Computed values

GGA-PBEsol gives Na2MgGeSe4 in I-4 (at 1 GPa) (remark: doubtful: it relaxed to a cell whose proportions differ from the given one's by over 8%; without LO-TO splitting) a highest optical phonon frequency at Γ of 323 cm-1.
GGA-PBEsol gives ScInGaN$_3$ in P3m1, No. 156 (at 3 GPa) (remark: without LO-TO splitting) a highest optical phonon frequency at Γ of 628 cm-1.